DFT results

According to r2SCAN+rVV10, Ba₂SrSnN (space group Imma, #74) (remark: the magnetic order is undecided) has a largest atomic moment of 0.30 μB, a magnetisation of 0.06 T, a size of the spin polarisation at Fermi level of 72 % and a lead of parallel spins over the best other order of 0.5 meV per magnetic atom.

At the r2SCAN, on the structure from r2SCAN+rVV10 level, chalcopyrite AgAlTe₂ shows an electronic permittivity in r2SCAN of 7.62.

At the r2SCAN+U level, K₂MnIrO₆ (space group Fm-3m, #225) shows a net magnetic moment of 0.12 μB per atom.

At the r2SCAN with spin-orbit coupling level, CaReO₃ (space group Pnma, #62) shows a canting angle of 3.30 ° and a weak moment per magnetic atom of 0.133 μB.

According to r2SCAN, schreibersite (Fe₂NiP) has a net magnetic moment of 1.20 μB per atom.

At the HSE06 level, BiHf₂O₃F₅ (space group Cm, #8) shows a formation energy of -3.14 eV per atom.

At the HSE06 level, CsTl₂GaF₆ (space group F-43m, #216) shows a volume of 19.4 Å³ per atom.

At the r2SCAN level, Ti₂CuZn (space group Fm-3m, #225) shows a density of 6.24 g/cm³, an energy above competing phases of 59 meV/atom, a cohesive energy of 3.82 eV/atom and a states at Fermi level of 0.77 per eV per atom.